DFT results

Calculations on the reaction Ga(C2H5)3(g) → Ga(C2H5)2* + C2H5* (dissociative adsorption) at the two atoms of one dimer (bare As and bare As) on bare (001) face of AlAs with the β-type centered (4×4) reconstruction (middle dimer in its block, cell area 1.28 nm²) with r²SCAN+rVV10 (remark: this method missed its lab check on barriers) yield an activation barrier (from the adsorbed state) of 1.25 eV, a transition-state energy (relative to the separated reactants) of 0.43 eV and an overall barrier (largest rise from any state to a later one) of 1.25 eV.
With PBEsol on HSE06 geometries, we obtain for a missing silicon atom next to nitrogen at the carbon position (VSi–NC) in 3C-silicon carbide [F$\bar{4}$3m] (3C polytype, charge -1, spin 1, about C3v symmetry, nucleus: Si with 4 C at 1.82 to 1.91 Å, 1.82 Å from the atom with the most spin, mean of 3 alike) (remark: the isotropic part lacks core polarization) an isotropic ²⁹Si hyperfine coupling a of 9.84 MHz and an axial ²⁹Si hyperfine coupling b (A∥ = a + 2b) of 0.02 MHz.
Calculations on a parallel-plate capacitor of wurtzite-type Al$_{0.67}$Sc$_{0.33}$N(0001) with both Pt(111) plates grounded (8 cation planes thick, ordered alloy with zigzag chains of the rarer cation, fcc Pt strained to fit the film, abrupt single-domain model, polarized from bottom to top, with one N moved from the film's outermost layer into the electrode at the bottom interface, one per 55 Å², neutral cell, planes counted from the interface that the polarization points away from) with r²SCAN+rVV10 (remark: not checked against measurements; an electrode reconstructed) yield a mean cation Bader charge in cation plane 7 of 2.23 e and a mean cation Bader charge in cation plane 8 of 2.19 e.
With r²SCAN, we obtain for chromium diffusing by the vacancy mechanism in hafnium nitride [Fm$\bar{3}$m] (substitutional on the Hf site, paired with V_Hf) a Bader charge of Cr (in the lowest state) of 1.48 e, a magnetic moment of Cr (in the lowest state) of 2.44 μB, a relaxation volume (in the lowest state) of -7.1 Å³ and a shortest Cr-N distance (in the lowest state) of 2.10 Å.
Calculations on B–N bond cleavage in B(NH$_2$)$_2$–NHB(NH$_2$)$_2$ (cluster model of BN) by aqueous acid hydrolysis with H$_3$O⁺ (extra explicit waters: 3, etchant: 1 M, mechanism: associative) with B3LYP-D4/C-PCM (remark: this method missed its lab check; probably overstates the barrier, as another protonated group would leave first) yield a Gibbs energy rise at 25 °C (between the two points that set ωB97M-V's barrier) of 47.4 kJ/mol.
With ωB97M-V//ωB97X-D3(BJ), we obtain for an intermediate of the gas-phase ligand exchange Cu(P(CH3)3)Cp + Al(CH3)3 → Cu(P(CH3)3)(CH3) + Al(CH3)2Cp (singlet, with both the reactant and the product bonds) (remark: not checked against measurements) an enthalpy at 298 K relative to the separated reactants of -52.7 kJ/mol.
Calculations on a missing nitrogen atom next to zirconium at the aluminum position (VN–ZrAl) in aluminum nitride (charge -1, spin 1/2, about Cs symmetry, nucleus: Al with 4 N at 1.87 to 1.90 Å, 5.3 Å from the atom with the most spin, mean of 2 alike) with r²SCAN on HSE06 geometries (remark: the sign means little, as η is near 1) yield a quadrupole coupling eQVzz/h of ²⁷Al of 2.08 MHz.
Calculations on Ga on Zn's site in zinc-blende ZnSe [F-43m] (charge +1, no free-carrier scattering, 1e20 defects/cm³) with PBEsol (partly with r²SCAN force constants) + T-matrix and Boltzmann transport (remark: the same calculation in r2SCAN missed its lab check on dopants that give free carriers) yield a mean phonon-defect scattering rate from the mass change alone (0.5 THz) of 9.1e-05 ns⁻¹, a mean phonon-defect scattering rate from the mass change alone (1 THz) of 0.0022 ns⁻¹, a mean phonon-defect scattering rate from the mass change alone (1.5 THz) of 0.031 ns⁻¹, a mean phonon-defect scattering rate from the mass change alone (2 THz) of 0.20 ns⁻¹ and a mean phonon-defect scattering rate from the mass change alone (3 THz) of 0.14 ns⁻¹.
With HSE, we obtain for Ti on Hf's site next to Zr on Hf's site in HfO2 [Pca21] (charge -1, spin 1/2, about C1 symmetry, nucleus: O with 3 Hf at 2.09 to 2.20 Å and 1 Ti at 2.18 Å, 2.18 Å from the atom with the most spin) (remark: the electron may be partly the host's own) an isotropic ¹⁷O hyperfine coupling a of 1.82 MHz, an axial ¹⁷O hyperfine coupling b (A∥ = a + 2b) of -2.05 MHz, a quadrupole coupling eQVzz/h of ¹⁷O of -1.54 MHz, a field-gradient asymmetry η of 0.49, a net spin on the atom (in its Voronoi cell) of 0.013 electrons and a net p spin on the atom (in its PAW sphere) of 0.001 electrons.
With r²SCAN+rVV10, we obtain for a C atom (bonded to 3 C and Hf; one of 2 alike) of intact adsorbed Hf(MeCp)2Me(OMe) on Ru(0001)-p(2×2)-O (θ = 1/4, hcp sites) (adsorbed at a surface density of 0.57 × 10¹⁴ per cm²) (remark: at best metastable, as a reacted form is lower) a shortest bond length C-C of 1.41 Å, a longest bond length C-C of 1.48 Å, a bond length C-Hf of 2.58 Å and a height above the adsorbate-free surface's top heavy atom of 2.5 Å.
With PBEsol ΔSCF on r²SCAN+rVV10 geometries, we obtain for a Si atom (in C3H9Si; bonded to 3 C, and to O of the surface) of reacted SiMe3Cl (split into C3H9Si (on O) and Cl (on Sn)) on clean rutile SnO$_2$(110) surface (adsorbed at a surface density of 0.78 × 10¹⁴ per cm²) (remark: not checked against measurements; other products may be lower) a core-level Si 2p3/2 binding-energy shift (relative to Si bonded to 3 C and Cl in gaseous SiMe3Cl) of -0.39 eV.
Calculations on an O atom (in C6MoO5; bonded to C; one of 5 alike) of reacted Mo(CO)6 (split into C6MoO5 (on Al) and O (on Al)) on bare Al(111) (coverage 0.91 per nm²) with PBEsol ΔSCF on r²SCAN+rVV10 geometries (remark: not checked against measurements; other products may be lower) yield a core-level O 1s binding-energy shift (relative to O bonded to C in gaseous hexacarbonylmolybdenum, after adding the adsorbate-free surface's work function) of -2.90 eV.
Calculations on an ordered alloy with bismuth at a site fraction x = 1/8 on the arsenic sublattice of gallium arsenide [F$\bar{4}$3m] (Ga$_8$As$_7$Bi (F$\bar{4}$3m), uncharged cell, pure shear stress on (111) along [11$\bar{2}$], other stresses zero) with RPBE (remark: not checked against measurements; earlier instabilities weren't tested) yield an ideal shear strength (first peak of the true stress) of 4.26 GPa, an engineering shear strain at the peak stress of 28 % and a change in the ideal shear strength from the pure host's of -19.6 %.
Calculations on CH$_3$CH$_2$I* → CH$_2$CH$_2$I* + H* on Mo(110) precovered with 10.7 F/nm² (surface cell area 1.12 nm²) with rev-vdW-DF2 (remark: not checked against measurements; the layer rearranges into a higher form than its reference, and a lower one may exist; an adsorbed state may be short-lived; the layer has a lower arrangement that the search missed) yield a reaction energy (each species adsorbed separately) of -0.09 eV.
Calculations on iodine at the selenium position (ISe) in 2H-molybdenum diselenide [P6$_3$/mmc] (Δμ$_i$ = 0 for all elements, relative to the elemental phases) with HSE (remark: not checked against measurements) yield a formation energy with Fermi level in mid gap of 1.81 eV, a most stable charge with Fermi level in mid gap of 1 e, a formation energy with Fermi level at valence band top (charge +1) of 1.11 eV and a formation energy with Fermi level at valence band top (charge -1) of 3.41 eV.
Calculations on ruthenium diffusing by the vacancy mechanism in trimolybdenum silicide [Pm$\bar{3}$n] (Mo-substitutional, in a pair with V_Mo, rich limits at Δμ$_i$ = 0 or zero vacancy formation energy, whichever is reached first, without other compounds) with PBEsol on r²SCAN geometries (remark: the same calculation in r2SCAN missed its lab check; an upper bound; diffusion in real samples may be far faster) yield an activation energy of diffusion with equilibrium vacancies (Mo-rich) of 4.89 eV and an activation energy of diffusion with equilibrium vacancies (Si-rich) of 4.39 eV.